Simulation summary

r2SCAN with HSE06 band edges run on film of Nb6C5 on InGaAs2(001) (remark: this method failed its lab check) finished: electron injection barrier = -0.18 eV, hole injection barrier = 0.70 eV
dielectric-dependent PBE0 run on amorphous Nb0.9Zr0.1O2.45 on monolayer WS2 (remark: a learned potential made the glass; this method failed its lab check) finished: calculated band gap of the dielectric = 5.380 eV
HSE06 + SOC run on Al0.5625Ga0.4375As0.6875P0.3125/GaAs on GaAs(001) finished: conduction band offset (GaAs relative to Al0.5625Ga0.4375As0.6875P0.3125) = -0.165 eV, valence band offset (Al0.5625Ga0.4375As0.6875P0.3125 relative to GaAs) = -0.421 eV, calculated bandgap of Al0.5625Ga0.4375As0.6875P0.3125 = 1.890 eV, calculated bandgap of GaAs = 1.304 eV
r2SCAN+rVV10 with HSE06 band edges run on Pd(111) on Zr-ended CaZrO3(010) (orthorhombic perovskite structure) finished: electron injection barrier = 2.97 eV
r2SCAN+rVV10 with HSE06 band edges run on ErAs(100) (Fm-3m) on top of RbHoS2(0001) (R-3m) (remark: this method failed a lab check: a barrier's change between two metals on one substrate; 4f levels left out) finished: electron injection barrier = 2.86 eV, hole injection barrier = 0.30 eV
r2SCAN+rVV10 run on CuPd(110) on Ca-ended CaZrO3(010) (orthorhombic perovskite structure) finished: interlayer distance at the interface = 2.34 Å
a dielectric-dependent hybrid + SOC run on Sr0.5Pb0.5HfO3/BaHf0.75Ge0.25O3 on BaHf0.75Ge0.25O3(001) (remark: this method failed a lab check: barrier for electrons) finished: conduction band offset (BaHf0.75Ge0.25O3 relative to Sr0.5Pb0.5HfO3) = 0.554 eV
DFT (r2SCAN) run on C substituting for Si at the WSi2(110)/Si(001) interface, incorporated dose: 1.12x10^14 at/cm2 (remark: another sort of site lies lower; an idealized interface; this method failed its lab check) finished: E_rel (Si site, WSi2 interior, main interface site = 0) = 2.89 eV
HSE06 + SOC run on junction between Ga0.3125Al0.6875N and Ga0.4375Al0.5625N, (0001) orientation, at the in-plane lattice constant of GaN (remark: this method failed a lab check: barrier for holes) finished: valence band offset (Ga0.3125Al0.6875N relative to Ga0.4375Al0.5625N) = -0.059 eV
r2SCAN with HSE06 band edges run on Hf on CdS(000-1) (remark: this method failed a lab check: a barrier's change between two contacts on one III–V crystal; this method failed a lab check: a barrier's change between two nitrides or other such compounds on Si or Ge) finished: electron injection barrier = 0.04 eV, hole injection barrier = 2.12 eV
HSE06 + SOC run on Hg0.0625Zn0.9375S0.8125Te0.1875/GaAs0.5625P0.4375 on Ge(110) finished: valence band offset (Hg0.0625Zn0.9375S0.8125Te0.1875 relative to GaAs0.5625P0.4375) = -0.697 eV, calculated bandgap of Hg0.0625Zn0.9375S0.8125Te0.1875 = 2.085 eV, calculated bandgap of GaAs0.5625P0.4375 = 1.595 eV
r2SCAN+rVV10 with HSE06 band edges run on BaHBr(001) (P4/nmm)/Cu3NbS4(110) (P-43m) heterojunction finished: valence band offset (BaHBr relative to Cu3NbS4) = -1.14 eV, conduction band offset (BaHBr relative to Cu3NbS4) = 0.36 eV
DFT (r2SCAN) run on largely disordered AgZr electrode on a-ZrO2, with 4.5 O/nm² at the interface (remark: a learned potential made the glass; this method failed its lab check) finished: gate electrode EWF = 3.540 eV
DFT (r2SCAN) run on film of ZrVSi on AlGaSb2(001) finished: interface energy = 0.24 J/m²
r2SCAN+rVV10 run on Pm-3m AuZn(100) on P21 HfZrO4(001) [ferroelectric hafnia (100)] finished: minimum atom–atom distance between film and substrate = 2.01 Å, interface dipole Δ = 0.39 eV
r2SCAN with dielectric-dependent hybrid r2SCAN band edges run on amorphous SiO2 on diamond(111) (remark: a learned potential made the glass; this method missed its lab check) finished: valence band offset (diamond relative to SiO2) = 4.58 eV, CBM of SiO2 above the VBM of diamond = 5.08 eV
r2SCAN+rVV10 run on Mo2GaC(0001) (P63/mmc) on TlBiTe2(0001) (R-3m) finished: minimum atom–atom distance between film and substrate = 2.70 Å, interface dipole Δ = 1.40 eV
r2SCAN+rVV10 run on Ba2OTe(001) (P4/nmm) on Ag2BaSnS4(001) (I222) finished: separation work = 0.42 J/m², minimum atom–atom distance between film and substrate = 2.86 Å, interface dipole Δ = -1.07 eV
r2SCAN+rVV10 with HSE06 band edges run on SrO(100) (Fm-3m)/CuGaS2(110) (I-42d) heterojunction finished: valence band offset (SrO relative to CuGaS2) = -1.88 eV, conduction band offset (SrO relative to CuGaS2) = 0.71 eV
dielectric-dependent PBE0 run on GaN channel with an a-GaScO3 dielectric (remark: a learned potential made the glass) finished: calculated band gap of the dielectric = 5.432 eV
r2SCAN+rVV10 with HSE06 band edges run on Bi(0001) in contact with HfO2(001) (tetragonal zirconia type) finished: electron injection barrier = 1.88 eV
DFT (r2SCAN) run on amorphous Ga0.7Ta0.3O1.8 on InP (remark: a learned potential made the glass; this method failed its lab check) finished: density of the insulating layer = 5.686 g/cc, high-frequency dielectric constant of the insulator = 3.416
DFT (r2SCAN) run on film of Nb3Pb on InGaP2(001) finished: interface energy = -0.12 J/m²
DFT (r2SCAN) run on AlSc electrode on a-Al2O3 (remark: a learned potential made the glass) finished: vacuum work function of the electrode cleaved from the insulator = 3.092 eV, work of separation W_sep without relaxation = 2.845 J/m²